Calculated properties

According to RPBE//rev-vdW-DF2, the reaction Al(CH3CH(CH2)CH3)2I* → Al(CH3CH(CH2)CH3)2* + I* on Al-terminated Al3Ti(110) (remark: this method puts whole depositions too far uphill) has a reaction energy with each species adsorbed separately of -0.36 eV.

At the r²SCAN + T-matrix and Boltzmann transport level, Sn on Ga's site in zinc-blende GaAs [F-43m] (charge +1, no free-carrier scattering, 1e20 defects/cm³) (remark: this method missed its lab check on dopants that give free carriers; the defect's scattering is probably a little low) shows an avg. phonon-defect relaxation rate 1/τ_def (f = 0.5 THz) of 0.0070 ns⁻¹, an avg. phonon-defect relaxation rate 1/τ_def (f = 1 THz) of 0.16 ns⁻¹, an avg. phonon-defect relaxation rate 1/τ_def (f = 1.5 THz) of 1.8 ns⁻¹, an avg. phonon-defect relaxation rate 1/τ_def (f = 2 THz) of 21 ns⁻¹, an avg. phonon-defect relaxation rate 1/τ_def (f = 3 THz) of 13 ns⁻¹ and an avg. phonon-defect relaxation rate 1/τ_def (f = 4 THz) of 3.0 ns⁻¹.

At the r²SCAN+rVV10 level, N-covered Mo(110) at a coverage of 7.2 N atoms/nm², starting from the clean surface (0.84 nm² slab cell) (remark: from a provisional projection) shows a mean ICOHP of the intact Mo–Mo back bonds before modification, for surface Mo bonded to 2 N of the added atoms of -2.27 eV and a bond-averaged ICOHP for intact back bonds from surface Mo with 2 added N to neighboring Mo, after modification of -1.69 eV.

At the ωB97M-V/SMD//B3LYP-D4 level, Si–Si bond rupture in aqueous medium with HF2⁻ as the etching species (silicon represented by the cluster SiH(SiH3)2–SiH3) (explicit solvation by 3 further H2O, 1 mol dm⁻³ etchant, by an associative mechanism) (remark: this method missed its lab check) shows an activation free energy at 25 °C (largest rise from the reactants or any earlier minimum) of 108.5 kJ mol⁻¹, a log₁₀(k_TST/s⁻¹) per bond (25 °C, [etchant] = 1 M) of -6.2 and a dilute-limit log k at 25 °C (k = second-order Eyring rate constant per bond in M⁻¹ s⁻¹) of -6.2.

According to optB88-vdW//r²SCAN+rVV10, bis(ethylcyclopentadienyl)ruthenium adsorbed on a full inhibitor layer of acetic acid (bound by AcOH + OH* → C2H3O2* + H2O; 4.5 per nm²) on hydroxylated m-ZrO2(-111) with 4.5 bridging OH/nm² (in-plane cell area 1.33 nm²) (remark: not checked against measurements) has a molecular E_ads, negative for exothermic adsorption of -1.14 eV.

According to RPBE//r²SCAN+rVV10, the ligand transfer F* + SiCl2(CH3)2 → Cl* + SiFCl(CH3)2, which hands Cl to the added Al atom (originally bonded to 5 F) on α-AlF3(01-12) decorated with a single added AlF3 unit (1.92 nm² slab cell) (remark: not checked against measurements) has an adsorption energy before reaction (negative if bound) of 0.25 eV, a reaction energy from the separated reactants to the separated products of -0.11 eV, a ΔE from separated reactants to adsorbed products, prior to desorption of -0.39 eV and a product desorption energy of 0.28 eV.

At the PBEsol level, a vacancy of Ni in NiSi2 [Fm-3m] (remark: not checked against measurements) shows a change in defect formation energy at -1.5% volumetric strain under hydrostatic deformation of -94 meV, a change in defect formation energy at +1.5% volumetric strain under hydrostatic deformation of 83 meV, a ΔEf at -2% biaxial strain in the (001) plane of -106 meV, a ΔEf at +2% biaxial strain in the (001) plane of 66 meV, a formation energy change ΔE_form (uniaxial stress ∥ [100], -1% strain) of -11 meV and a formation energy change ΔE_form (uniaxial stress ∥ [100], +1% strain) of 8 meV.

According to transition-state theory on rev-vdW-DF2//r²SCAN+rVV10, the reaction GeCl4(g) + H* → GeCl3* + HCl(g) (exchange with a surface group; the two bonds swap partners) at a surface Si atom on H-terminated Si(110) (A_cell = 1.25 nm²) (remark: not checked against measurements) has a log10(k/s⁻¹) from the adsorbed state at 800 °C of 3.4.

At the PBE0-D3(BJ)//ωB97X-D3(BJ) level, the O-loss channel forming SiClBr⁻ in DEA to gaseous SiOClBr (remark: not checked against measurements) shows a thermochemical threshold at 0 K of 3.90 eV.

At the r²SCAN+rVV10 on r²SCAN geometries level, interstitial Cu in amorphous TiO2 (in charge state +2, mean value across supercells) (remark: not checked against measurements; a learned potential made the glass; a lower path may be missing) shows a migration energy barrier to a distance of 10 Å, referenced to the lowest site of 1.98 eV.

According to PBEsol + non-self-consistent spin-orbit coupling on rescaled r²SCAN geometries, a substrate-free layer, 2.35 nm thick, parallel to the (110) plane of Nb [Im-3m] (d = 10 ML, current parallel to [001], T = 300 K) (remark: not checked against measurements) has a conductance per unit width in the ballistic limit of 51.6 G₀/nm, a ballistic Landauer conductance per cross-sectional area G/A of 1.72 ×10¹⁵ S/m², a specific ballistic conductance (G/A) divided by its bulk value of 0.872 and an electrical conductivity normalized to the bulk value for the same constant relaxation time of 0.793.

According to HSE06, CaPdSn2 [Cmcm] (r2SCAN cell and atomic positions, with b > c > a) has a mean Fermi velocity vF of 9.34 ×10⁵ m/s.

At the HSE06 level, a pair made of F replacing O and F in an interstitial position in InGaZnO4 [P2/m] (Ga and Zn ordered in rows, charge +2, spin 1, on the O site with 2 Ga and 2 Zn at a mean 1.99 Å, about C1 symmetry, nucleus: O with 1 Ga at 1.82 Å and 2 Zn at 2.10 to 2.13 Å, 5.79 Å from the atom with the most spin) (remark: the defect's images may have set the spin's place) shows an isotropic ¹⁷O hyperfine constant A_iso of -24.3 MHz, an anisotropic ¹⁷O hyperfine coupling constant b (A∥ = a + 2b) of -39.6 MHz, a ¹⁷O nuclear quadrupole coupling e²Qq/h of -7.22 MHz, an EFG asymmetry (Vxx − Vyy)/Vzz of 0.42, a site spin magnetisation (Voronoi-cell integration) of 0.490 electrons and an integrated s spin density inside the atomic PAW sphere of 0.010 electrons.

At the ωB97X-D3(BJ) level, gaseous Bi(OMe)2⁻ (singlet, anion of: dimethoxobismuth) shows a Bi–O distance (center to ligand) of 2.140 Å and a θ(O–Bi–O) of 93 deg.

At the PBE0-D3(BJ)//ωB97X-D3(BJ) level, the gas-phase dissociative electron attachment e⁻ + HiPr-fmd → (CH3)2CHNCHNH⁻ + iPr (parent molecule: N,N'-diisopropylformamidine) (remark: not checked against measurements) shows a thermochemical threshold at 0 K of 1.49 eV.

According to transition-state theory on ωB97M-V//r²SCAN+rVV10, tetrakis(dimethylamido)hafnium adsorbed on a full inhibitor layer of 3-hexyne (bound by hexyne + H* → C6H11*; 2.5 per nm²), less one molecule per cell, on amorphous HfO2 surface bearing 6.7 OH groups per nm² (10 Pa gas pressure, 1.19 nm² cell) (remark: not checked against measurements; one patch of a glass that a learned potential made; with estimated vibrations) has a log10 θ_mol,eq (fractional, non-reactive) at 250 °C of -4.7.

According to DLPNO-CCSD(T)/CBS//B3LYP-D4 plus ωB97M-V/SMD solvation, the aqueous-phase reaction between H2O2 and Ge(OH)3(NH2) forming NH3 and Ge(OH)3(OOH) (undissociated solutes at 1 mol L⁻¹ in pure water, no explicit solvent molecules) (remark: checked against only a few measurements) has a ΔG of reaction (25 °C) of -1.7 kJ mol⁻¹.

According to harmonic transition-state theory on RPBE//rev-vdW-DF2, the fragmentation of surface-bound CNH into surface-bound NH and a carbon adatom on the silicon-terminated (021) face of C49 TiSi2 (axes chosen so that a < c < b) has a log₁₀ of the forward rate constant kf (s⁻¹) at 200 °C of 5.5, a log₁₀ of the forward rate constant kf (s⁻¹) at 300 °C of 6.9, a log₁₀ of the forward rate constant kf (s⁻¹) at 400 °C of 7.8 and a log10 of the site-normalized backward rate constant in s⁻¹ at unit coverages, 300 °C of -4.1.

According to rev-vdW-DF2, the reaction Ni(PF3)4(g) + Al(CH3)3(g) → NiAl(s) + 4 PF3(g) + 3/2 C2H6(g) (remark: this method missed its lab check, putting depositions too far uphill) has a reaction energy (electronic) of -0.35 eV, a free energy change of the reaction at 200 °C, 1 bar of each gas of -2.69 eV, a free energy change of the reaction at 300 °C, 1 bar of each gas of -3.14 eV and a free energy change of the reaction at 400 °C, 1 bar of each gas of -3.58 eV.

At the PBEsol level, a 5-atom Ir cluster on monolayer WS2 (lowest form found, unreacted with the surface) (remark: the same calculation in r2SCAN+rVV10 missed its lab check; rests on an intact structure that is metastable against reacting with the surface) shows a reaction energy for dissociation into adsorbed fragments of 3 and 2 atoms of 4.21 eV.

According to r²SCAN+rVV10, the reaction WF4* → WF3* + F* (further dissociation; following WF6 → WF5* + F* and then WF5* → WF4* + F*; the grafted W is bonded to three Ru of the surface) on pristine Ru(0001) surface (in-plane supercell area 1.01 nm²) has a ZPE contribution to the activation energy of -0.04 eV and a zero-point correction to ΔE_rxn of -0.03 eV.

According to HSE06-D3(BJ)//r²SCAN+rVV10, the etch step (*Ge)2(*GeH)GeF + H2O(g) → (*Ge)2GeF(OH) + *GeH2 (H2O breaking the Ge-Ge dimer bond) on Ge(100)-(2×1):H with one H per dimer atom (A_cell = 1.28 nm²) (remark: r2SCAN+rVV10 missed its lab check on barriers) has an E(TS) − E(adsorbed reactants) of 1.11 eV, a barrier height relative to the separated reactants of 0.78 eV and a reverse activation barrier of 0.96 eV.

At the HSE06 level, polar orthorhombic (Pca21) HfO2 with Ti on 18.8% of the cation sites (stress-free, one quasi-random Hf26Ti6O64 cell, single domain, axis 1 the long one and 3 along the polarization as counted from fluorite) (remark: not checked against measurements) shows a second-order elastic constant C44 of 84 GPa, a second-order elastic constant C55 of 20 GPa and a second-order elastic constant C66 of 96 GPa.

At the rev-vdW-DF2//r²SCAN+rVV10 level, the reaction N-H* + Mo(C6H6)2 → N-Mo(C6H6)(C6H6·H)* on a-Si3N4 slab terminated by NH2 (4.3 nm⁻²) and NH (4.3 nm⁻²) (in-plane cell area 1.16 nm²) (remark: r2SCAN+rVV10 missed its lab check on barriers; a lower path may exist; a structure isn't fully relaxed; an approximate top, which may be no true saddle; its edge-sharing tetrahedra may be unusually reactive; one patch of a glass that a learned potential made; the slab has a lower form) shows a TS energy relative to separated reactants of 1.10 eV.